Computed values

We ran r²SCAN on a neutral Hf antisite on the Zr site (Hf_Zr) in Hf3ZrSb2As2 (#156) (vs. pure elements, 32 atoms/cell) and found that its formation energy is 0.47 eV.